tetragonal strontium cobalt silicide SrCoSi₂ (space group I4/mmm, #139), at 4 GPa; DFT-PBE; atomic volume 19 Å3/atom